Calculated properties

At the GGA-PBEsol level, V substituting for Ti in Hf2TiSiC4 [P3m1] (1 in 4) (remark: doubtful) shows a net spin magnetic moment per cell of 0.232 μ_B and a largest on-site spin moment of 0.011 μ_B. According to GGA-PBEsol, HfZn3Al2Ga [C2/m] has a density of states within about 0.4 eV of the Fermi energy of 0.322 states/eV per atom, an isotropic shear modulus μ (Hill approximation) of 53.09 GPa, a VRH-averaged elastic modulus E of 132.8 GPa, a highest zone-center phonon frequency of the computed cell of 367.9 1/cm, an enthalpy of mixing ΔH_mix from the R-3m end members HfZn3Ga3 and HfZn3Al3 of -3.804 meV/atom and an isotropic Poisson ratio (VRH) of 0.251. At the r²SCAN level, Ga substituting for Sn (4-fold site) in BaIr2Sn2 [Cmme] (1 in 12) shows a unit-cell edge length a of 6.463 Å, a unit-cell edge length b of 6.460 Å, a c-axis length of 11.03 Å, a mean dopant-site bond length (CN = 4) of 2.605 Å and a ΔV_atom/V_atom of -1.065 %. At the TM level, a sheet of CeH2P2O6 [P-3m1] (1 layer) (remark: doubtful: it includes the strain energy of another functional's geometry) shows a formation energy per atom of -2.11 eV/atom. According to LDA, a 2D sheet of zirconium(IV) telluride [R-3m] (N = 2 layers) has a cleaving energy of 0.21 J m⁻². According to PBEsol+DMFT, a (110) film of Fe4CoAl (about 8 Å thick, with Ga for the outermost Al) has a maximum long-time d-shell magnetic moment in the paramagnetic phase of 2.425 μ_B and a largest instantaneous d-electron local moment of 2.698 μ_B. According to BEEF-vdW, the (11-20) surface of Hf3Co2NiSi3 [P3m1] (5.9 Å film) has a work function Φ of 4.30 eV. According to vdW-DF-C09, neutral scandium on the copper site (Sc_Cu) in CuFe2Sc5 [Fmmm] (supercell size: 32 atoms) has a density of states within about 0.4 eV of the Fermi energy of 1.274 states/eV per atom, a spin polarisation in the vicinity of the Fermi level of -18.10 %, a net spin magnetic moment per cell of 5.784 μ_B and a largest on-site spin moment of 1.362 μ_B. At the r²SCAN level, GaSO3H [P-1] shows a mean atomic volume of 13.2 Å³ per atom. According to r²SCAN, the (100) surface plane of Ni8Ru [I4/mmm] (slab thickness = 11.2 Å) has a calculated bandgap energy of 0.00 eV. According to r2SCAN-L, platinum-site gallium (Ga_Pt) in PdPt6La2B [R-3m] (substituted fraction x = 1/24) has a density of states within about 0.4 eV of the Fermi energy of 0.459 states/eV per atom. At the r²SCAN level, NiPd3SiGe3 [Pm] shows a formation energy per atom of -0.40 eV/atom.